P-AuBr, nanosheet, 1 monolayer by vdW-DF-cx => theoretical band gap 1.8 eV
SnGeSe₂ in #26 by r2SCAN => theoretical band gap 1.0 eV